Crystal & Symmetry & System & Method & Result \\
\hline
InS & I4/mmm & In 3d5/2 core level & HSE & BE relative to the VBM 441.63 eV \\
SrMoO4 & P21/c & - & r²SCAN & highest polar LO phonon frequency 938 1/cm \\